Calculated properties

PBEsol predicts that GaYN2 [P3m1] (remark: without LO-TO splitting) has an ω_max(Γ) of 629 cm-1.
PET-MAD-S 1.6+D3(BJ) (machine-learned potential) gives WMoS2Se2 [Cm, No. 8] (ε_[010] = -0.8%, uniaxial) a strain energy per atom of 0.835 meV per atom and a longitudinal stress in uniaxial tension (+) or compression (−) of -1.664 GPa.